Simulation summary

Mg5CdS6 (C2/m) was studied in r2SCAN, where its theoretical band gap equals 2.6 eV.